Calculated properties

calcite-type indium borate (R-3c, #167)
functional: LDA
calculated smallest direct gap: 3.352 eV

W3Ru2Al3 (Pmm2, #25)
functional: PBE
density: 11.62 g/cm³
mean distance to the nearest neighbour: 2.644 Å
lattice constant a: 3.113 Å
lattice constant b: 4.408 Å
lattice constant c: 8.696 Å
mean distance from the W site to its 14 nearest neighbours: 2.869 Å

B2 nickel monoaluminide (Pm-3m, #221), -1.5% (001) biaxial strain
functional: MACE-MPA-0 (machine-learned potential)
lowest optical phonon at the zone centre (negative if imaginary): 278.1 cm⁻¹

HfMo3N4 (P-3m1, #164), -3% (0001) biaxial strain
functional: r2SCAN
lattice constant a: 2.812 Å
lattice constant c: 11.64 Å
density: 10.88 g/cm³
mean distance to the nearest neighbour: 2.164 Å
shortest distance from N to its first shell of neighbours: 2.150 Å
longest distance from N to its first shell of neighbours: 2.241 Å

Ta3Al5 (Pmmm, #47), -2% (001) biaxial strain
functional: PBEsol
density of states within about 0.2 eV of the Fermi level: 0.463 states/eV per atom

Cd2STe (P3m1, #156)
functional: revPBE+D3
volume: 29.2 Å³/atom

TaNbN2 (P-6, #174), -0.8% (0001) biaxial strain
functional: PBE
lattice constant a: 5.194 Å
lattice constant c: 5.854 Å
density: 10.99 g/cm³
mean distance to the nearest neighbour: 2.086 Å
shortest distance from Ta to its first shell of neighbours: 2.158 Å
longest distance from Ta to its first shell of neighbours: 2.167 Å

Pb8S3Se5 (P2/m, #10)
functional: PBEsol
density: 8.170 g/cm³
mean distance to the nearest neighbour: 2.999 Å
lattice constant a: 7.374 Å
lattice constant b: 4.258 Å
lattice constant c: 14.12 Å
β of the conventional cell: 100.0 °

LiScO2 (P-6m2)
functional: SCAN
volume: 11.3 Å³/atom

TaMoTe4 (P-6m2, #187)
functional: LDA
remark: doubtful: it includes the strain energy of another functional's geometry
formation energy: -0.30 eV/atom

RuVO4 (Cmmm, #65), in the RuNbO4 lattice
functional: LDA
density of states within about 0.2 eV of the Fermi level: 0.965 states/eV per atom
spin polarisation near the Fermi level: 21.95 %
largest spin moment on one atom: 0.384 μB

rhombohedral bismuth ferrite (R3c, #161), at 15 gigapascals
functional: PBE
mean electron effective mass: 1.89 m_e